DFT results

compound & space group & method & remark & result \\
\hline
CaInAlCl6 & P312 & DFT-PBEsol & doubtful & hole mass (harmonic mean over directions) 0.747 m_e \\
ZnCd5Se2Te4 & P3m1 & AM05 & doubtful: the gap is so narrow that the bands may be inverted & hole mass (harmonic mean over directions) 0.149 m_e \\
ordered Cd0.5Zn0.5Se0.25S0.75 & C2, No. 5 & DFT-PBEsol & - & hole mass (harmonic mean over directions) 0.292 m_e; shear modulus (Hill average) 23.79 GPa; Young's modulus (Hill average) 63.75 GPa; Poisson's ratio (Hill average) 0.340; longitudinal speed of sound in a polycrystal 4.482 km/s \\
ScInAl2N4 & P-4m2 & DFT (r2SCAN) & - & hole mass (harmonic mean over directions) 1.011 m_e \\
LiTaOsGe & F-43m & WC & - & hole mass (harmonic mean over directions) 0.485 m_e; shear modulus (Hill average) 88.31 GPa; Young's modulus (Hill average) 231.0 GPa; elastic constant C11 266.5 GPa; elastic constant C12 167.2 GPa \\
CsSiSe3 & P-1, No. 2 & DFT-PBEsol & - & hole mass (harmonic mean over directions) 1.148 m_e; shear modulus (Hill average) 6.32 GPa; Young's modulus (Hill average) 16.57 GPa; Poisson's ratio (Hill average) 0.311; longitudinal speed of sound in a polycrystal 2.346 km/s \\
AgYS2 & C2/m, No. 12 & WC & - & hole mass (harmonic mean over directions) 0.421 m_e \\
SnIn2Br2I2 & C2/m, No. 12 & DFT (r2SCAN) & doubtful & hole mass (harmonic mean over directions) 0.771 m_e \\
PbBaC4N4S4 & C2, No. 5 & DFT (r2SCAN) & doubtful & hole mass (harmonic mean over directions) 1.422 m_e \\
In3Ga2AlAs6 & C222 & DFT (r2SCAN) & - & hole mass (harmonic mean over directions) 0.101 m_e \\
ordered InBr2I0.5Cl0.5 & Cm, No. 8 & r2SCAN+rVV10 & doubtful & hole mass (harmonic mean over directions) 2.272 m_e \\
Al4Ga2P5As & P3m1, No. 156 & DFT (r2SCAN) & - & hole mass (harmonic mean over directions) 0.369 m_e \\
Al3GaIn2N6 & P3m1, No. 156 & DFT-PBEsol & - & hole mass (harmonic mean over directions) 0.629 m_e; shear modulus (Hill average) 83.64 GPa; Young's modulus (Hill average) 215.7 GPa; elastic constant C11 286.8 GPa; elastic constant C12 113.5 GPa \\
CdAg2GeS2Se2 & Fmm2, No. 42 & HLE17 & doubtful & hole mass (harmonic mean over directions) 0.911 m_e \\
Ba2Ag5YSe5S & Cm & BEEF-vdW & - & hole mass (harmonic mean over directions) 0.581 m_e \\
ordered In0.125Ga0.5Al0.375N & R3m, No. 160 & DFT (r2SCAN) & - & hole mass (harmonic mean over directions) 0.671 m_e \\
LuBa2PO6 & Fm-3m, No. 225 & DFT (r2SCAN) & doubtful & hole mass (harmonic mean over directions) 1.892 m_e \\
BiCdCaK2Sb & I2_12_12_1, No. 24 & DFT-PBEsol & doubtful & hole mass (harmonic mean over directions) 0.207 m_e \\
ordered ZnSe0.25Te0.75 & R3m, No. 160 & rSCAN & - & hole mass (harmonic mean over directions) 0.240 m_e \\
LiCsS & P-6m2, No. 187 & TASK & doubtful & hole mass (harmonic mean over directions) 1.642 m_e \\
Rb2TeF4Br2 & I4/mmm & DFT-PBEsol & - & hole mass (harmonic mean over directions) 0.627 m_e; shear modulus (Hill average) 4.11 GPa; Young's modulus (Hill average) 11.26 GPa; elastic constant C11 22.33 GPa; elastic constant C12 7.66 GPa \\
RhAuO2 & P6_3/mmc, No. 194 & r2SCAN-L & doubtful & hole mass (harmonic mean over directions) 4.384 m_e \\
BiSeI & C2/m, No. 12 & r2SCAN+D3(BJ) & - & hole mass (harmonic mean over directions) 0.769 m_e \\
Rb2CdI3Cl & Immm & DFT (LDA) & doubtful & hole mass (harmonic mean over directions) 1.273 m_e \\
CsH2I & Pmmn, No. 59 & SCAN+rVV10 & doubtful & hole mass (harmonic mean over directions) 1.654 m_e \\
Cs2SrMnI6 & Fm-3m & HSEsol & doubtful & hole mass (harmonic mean over directions) 0.616 m_e \\
ordered Mg0.8Zn0.2O & I4/mmm, No. 139 & DFT (r2SCAN) & - & hole mass (harmonic mean over directions) 0.844 m_e \\
AlPdTiLi & F-43m, No. 216 & DFT (r2SCAN) & - & hole mass (harmonic mean over directions) 1.052 m_e \\
ordered SiS0.5Se1.5 & Cm, No. 8 & rVV10 & - & hole mass (harmonic mean over directions) 1.374 m_e \\
WCa2SeO8 & I-4, No. 82 & DFT (LDA) & doubtful & hole mass (harmonic mean over directions) 3.135 m_e \\
AgScSe2 & P-42_1m, No. 113 & DFT (LDA) & - & hole mass (harmonic mean over directions) 0.398 m_e \\
AgMgKTe2 & I-4m2, No. 119 & DFT (r2SCAN) & doubtful & hole mass (harmonic mean over directions) 0.760 m_e \\